PBEsol predicts that the (10-10) surface of Zr3Ni4Si2 in P-62m (5.4 Å film) has a surface energy per unit area of 2.5 J/m^2.
WC gives Si2 Ta2 V1 (100) in P4/mbm, no. 127 (12.9 Å thick film) (remark: doubtful: it includes the strain energy of another functional's geometry) a surface energy per unit area of 2.8 J/m^2.
HSE12s+SOC gives the (110) surface of TaWGe2Si2 in P4/mmm (4.6 Å film) (remark: doubtful: it includes the strain energy of another functional's geometry) a surface energy per unit area of 2.0 J/m^2.
PBEsol gives the (100) surface of AgSn5Sb4 in I4/mmm (6.0 Å film) a surface energy per unit area of 0.3 J/m^2.